DFT results

Crystal & Space group & Method & Remark & Enthalpy of mixing ΔH$_{mix}$ from the P6/mmm end members ScB$_{2}$ and AlB$_{2}$ [meV/atom] \\
\hline
ScAlB$_{4}$ & Pmmm & DFT-HSE06 & doubtful: it includes the strain energy of another functional's geometry & -6.424 \\